Computed values

| Crystal | Space group | System | Method | Remark | Result |
|---|---|---|---|---|---|
| monoclinic InGaNAs | No. 6 | -1% uniaxial strain along [010] | PBE+D4 | - | electronic density of states near the Fermi level (within about 0.2 eV) 0.114 states/eV per atom |
| NbWS4 | - | two-dimensional crystal, +2.4% biaxial strain in its plane | AM05 | - | electronic density of states near the Fermi level (within about 0.2 eV) 0.414 states/eV per atom; energy relative to the unstrained structure 16.48 meV per atom; mean in-plane stress (σxx + σyy)/2 (negative in compression) 3.515 N/m |
| orthorhombic PdNiSi2 | No. 26 | on the lattice of CoNiSi2 | DFT-PBE | - | electronic density of states near the Fermi level (within about 0.2 eV) 0.256 states/eV per atom |
| hexagonal WSb | No. 194 | on the lattice of CrSb | DFT-PBEsol | doubtful | electronic density of states near the Fermi level (within about 0.2 eV) 1.057 states/eV per atom; average Fermi velocity 3.203 10⁵ m/s |
| AuAg2Sb | P3m1 | - | DFT-r2SCAN | - | electronic density of states near the Fermi level (within about 0.2 eV) 0.341 states/eV per atom |
| cubic LiRuIn2 | No. 225 | - | DFT-PBEsol | - | electronic density of states near the Fermi level (within about 0.2 eV) 0.493 states/eV per atom; average Fermi velocity 6.457 10⁵ m/s |
| monoclinic Ge2SiC | No. 8 | - | WC | - | electronic density of states near the Fermi level (within about 0.2 eV) 0.062 states/eV per atom |
| hexagonal PdNi | No. 187 | +1.5% biaxial strain in the (10-10) plane, other dimensions held | SCAN | - | electronic density of states near the Fermi level (within about 0.2 eV) 2.016 states/eV per atom; average Fermi velocity 2.004 10⁵ m/s; DOS spin polarization near EF -86.41 %; maximum atom-resolved spin moment 0.963 Bohr magnetons |
| hexagonal TaNb4N5 | No. 187 | +2.4% biaxial strain in the (11-20) plane, other dimensions held | DFT-PBE | doubtful | electronic density of states near the Fermi level (within about 0.2 eV) 0.081 states/eV per atom |
| tetragonal MnFePt2 | No. 119 | - | DFT-PBEsol | - | electronic density of states near the Fermi level (within about 0.2 eV) 0.756 states/eV per atom; average Fermi velocity 3.078 10⁵ m/s; DOS spin polarization near EF 56.00 %; maximum atom-resolved spin moment 3.339 Bohr magnetons |
| Co2TiAl4 | Cm | -2.25% uniaxial strain along [001], other dimensions held | DFT-PBEsol | - | electronic density of states near the Fermi level (within about 0.2 eV) 0.643 states/eV per atom; energy relative to the unstrained structure 5.300 meV per atom; stress along the uniaxial loading direction (positive for tension) -5.664 GPa |
| orthorhombic BaPt3O6 | No. 65 | - | LAK | - | electronic density of states near the Fermi level (within about 0.2 eV) 0.183 states/eV per atom |
| monoclinic Ag3Cu3Al2 | No. 6 | - | DFT-PBE | - | electronic density of states near the Fermi level (within about 0.2 eV) 0.320 states/eV per atom |
| orthorhombic TiPtSi4 | No. 38 | on the lattice of TiNiSi4 | rSCAN | - | electronic density of states near the Fermi level (within about 0.2 eV) 0.504 states/eV per atom |
| As | Cmce | +3% uniaxial strain along [001] | vdW-DF-cx | - | electronic density of states near the Fermi level (within about 0.2 eV) 0.033 states/eV per atom; energy relative to the unstrained structure 1.469 meV per atom; stress along the uniaxial loading direction (positive for tension) 0.738 GPa |
| tetragonal Pb2GaVO6 | No. 123 | at 8 GPa | DFT-PBE | doubtful: the k-mesh, or the interpolation on it, may be too coarse | electronic density of states near the Fermi level (within about 0.2 eV) 0.051 states/eV per atom |
| monoclinic PtRu3GeSi3 | No. 6 | on the lattice of PtNi3GeSi3 | r2SCAN+rVV10 | - | electronic density of states near the Fermi level (within about 0.2 eV) 0.620 states/eV per atom |
| Nb2CS | P63/mmc | on the lattice of Zr2CS | DFT-r2SCAN | doubtful | electronic density of states near the Fermi level (within about 0.2 eV) 0.518 states/eV per atom |
| trigonal ZrTi2N3 | No. 164 | - | DFT-r2SCAN | - | electronic density of states near the Fermi level (within about 0.2 eV) 0.359 states/eV per atom |
| orthorhombic TiNiSi4 | No. 38 | at 4 GPa | DFT (LDA) | - | electronic density of states near the Fermi level (within about 0.2 eV) 0.560 states/eV per atom |
| face-centered cubic Pd | - | - | DFT-r2SCAN | - | electronic density of states near the Fermi level (within about 0.2 eV) 2.062 states/eV per atom; average Fermi velocity 2.889 10⁵ m/s |
| W | P63/mmc | - | LAK | - | electronic density of states near the Fermi level (within about 0.2 eV) 0.750 states/eV per atom |
| rock-salt YSb | Fm-3m | - | r2SCAN+rVV10 | - | electronic density of states near the Fermi level (within about 0.2 eV) 0.114 states/eV per atom; GH 40.71 GPa; Hill-averaged Young's modulus 101.1 GPa; stiffness matrix element C11 158.2 GPa; stiffness matrix element C12 18.88 GPa; stiffness matrix element C44 27.98 GPa |
| hexagonal Zr2PbO3 | No. 187 | at 9 GPa | DFT-PBEsol | - | electronic density of states near the Fermi level (within about 0.2 eV) 0.456 states/eV per atom |